Simulation summary

According to r2SCAN meta-GGA, Ru2Al3 (space group I4/mmm) has a lattice constant a of 3.078 Å and a lattice constant c of 14.26 Å.
At the r2SCAN meta-GGA level, AlSrGe (space group P-6m2, No. 187) shows a density of states within about 0.2 eV of the Fermi level of 0.388 states/eV per atom and a mean Fermi velocity of 6.177 10⁵ m/s.
According to GGA-PBEsol, Rb substituting for Cs in rock-salt CsF (space group Fm-3m) (1 in 16) has a substitution energy of 0.04 eV.
At the r2SCAN meta-GGA level, a substitutional Hg impurity at the Cd site in CdTe (1 of 16 replaced) shows a lattice constant a of 6.564 Å, a mean distance from the doped site to its 4 nearest neighbours of 2.850 Å and a change in volume per atom of 0.047 %.
According to r2SCAN meta-GGA, W substituting for Re in hexagonal ReB2 (space group P63/mmc) (1 in 8) has a lattice constant a of 2.906 Å, a lattice constant c of 7.514 Å, a mean distance from the doped site to its 8 nearest neighbours of 2.267 Å and a change in volume per atom of 0.523 %.
According to GGA-PBEsol, the (010) surface of Al4P3As (space group Cm) (3.9 Å film) has an electron affinity of 3.85 eV.
At the DFT-LDA level, a substitutional Ge impurity at the Ga site (site 2 of 2) in ordered In<sub>0.25</sub>Ga<sub>0.5</sub>Al<sub>0.25</sub>As (space group P1, No. 1) (1 of 8 replaced) shows a calculated widest gap near the Fermi level of 0.298 eV and a calculated gap between filled and empty levels of 0.000 eV.
At the BLYP level, a (10-11) film of In (about 12 Å thick, with Sb for the outermost In) shows a density of states within about 0.2 eV of the Fermi level of 0.470 states/eV per atom.
At the vdW-DF-C09 level, a substitutional Sc impurity at the Zr site (site 1 of 2) in ordered ZrTa<sub>0.5</sub>Nb<sub>0.5</sub>N<sub>2</sub> (space group Pmm2, No. 25) (doped with 25% scandium) shows a density of states within about 0.4 eV of the Fermi level of 0.342 states/eV per atom.
At the MACE-MPA-0 (machine-learned potential) level, a substitutional Te impurity at the Se site (next to 1 Hg and 3 Mg) in ordered Hg<sub>0.5</sub>Mg<sub>0.5</sub>Se (space group P6<sub>3</sub>mc, No. 186) (1 of 16 replaced) shows a substitution energy of 0.54 eV.
At the revPBE level, the (100) surface of TiWO5 (space group Pmn21) (3.8 Å film) shows an electron affinity of 3.91 eV.
According to GGA-PBEsol, a substitutional Ge impurity at the Sb site in ordered AlAs<sub>0.5</sub>Sb<sub>0.5</sub> (space group R3m, No. 160) (1 of 7 replaced) has a substitution energy of 0.63 eV.
According to PBE0, a sheet of InGaSSe (space group R3m) (1 layer) (remark: doubtful) has an electron affinity of 3.33 eV.
At the GGA-PBEsol level, the (001) MoTa<sub>6</sub> surface (space group C2/m, No. 12) (7.2 Å slab) shows a surface energy of 3.08 J/m2.
According to PW91, the (11-20) surface of In2NAs (space group R3m) (7.7 Å film) has a surface energy of 0.33 J/m2.
At the PET-OMat-S (machine-learned potential) level, ordered Ta<sub>0.5</sub>Nb<sub>0.5</sub>C (space group P-6m2, No. 187) shows an energy of formation of -0.41 eV/atom.
According to r2SCAN meta-GGA, a neutral vacancy on the vanadium sublattice in VCsBr<sub>3</sub> (space group P6<sub>3</sub>/mmc, No. 194) (30-atom supercell) (remark: not the ground state) has a mean outward shift of the defect site's first shell of neighbours of 0.272 Å and a largest shift of a host atom of 0.379 Å.
At the DFT-LDA level, L10 PdAg (space group P4/mmm, No. 123) shows a density of states within about 0.4 eV of the Fermi level of 0.521 states/eV per atom, a shear modulus (Hill average) of 51.80 GPa, a Young's modulus (Hill average) of 141.6 GPa, a highest zone-centre vibration of the computed cell of 222.5 cm⁻¹, an energy of mixing from Ag and Pd in the Fm-3m structure of -24.35 meV/atom and a Poisson's ratio (Hill average) of 0.367.
According to r²SCAN+rVV10, the (001) MoO<sub>2</sub> surface (space group Fd-3m, No. 227) (6.1 Å slab) has a calculated band gap of 0.00 eV.
According to PET-MAD-S 1.6 (machine-learned potential), the (11-20) ordered Mg<sub>0.5</sub>Zn<sub>0.5</sub>Te surface (space group P3m1, No. 156) (8.8 Å slab) has a surface energy of 0.30 J/m2.
At the BLYP level, the (001) β-FeB surface (space group Pnma, No. 62) (8.0 Å slab) shows a density of states within about 0.2 eV of the Fermi level of 0.633 states/eV per atom, a spin polarisation near the Fermi level of -33.05 % and a largest spin moment on one atom of 2.134 μB.
According to GGA-PBE, the (11-20) surface of mäkinenite (NiSe) (9.8 Å slab) has a calculated band gap of 0.00 eV.
According to GGA-PBE, HfNbSe4 (space group P2/m) (remark: doubtful: it includes the strain energy of another functional's geometry) has an energy of formation of -1.03 eV/atom.
According to HSE06@PBE, the (110) surface of Ba3ZnP2S (space group P4/mmm) (9.9 Å film) has an electron affinity of 2.65 eV.